DFT results

ordered Mg₀.₂₅Hg₀.₇₅Te [P-43m, No. 215]
functional: DFT (r2SCAN)
λ (r2SCAN, 0.05 holes/atom): 0.19
Allen–Dynes log-average phonon frequency (0.05 holes/atom, r2SCAN): 5.2 meV
superconducting Tc from an anisotropic r2SCAN calculation at a hole concentration of 0.05 per atom: 0.0 K
superconducting Tc at 0.05 holes/atom (r2SCAN): 0.0 K

Ag₂HgSiTe₄ [I-42m, No. 121]
functional: DFT (r2SCAN)
λ (r2SCAN, 0.05 holes/atom): 0.33
Allen–Dynes log-average phonon frequency (0.05 holes/atom, r2SCAN): 6.0 meV
superconducting Tc from an anisotropic r2SCAN calculation at a hole concentration of 0.05 per atom: 0.0 K
superconducting Tc at 0.05 holes/atom (r2SCAN): 0.0 K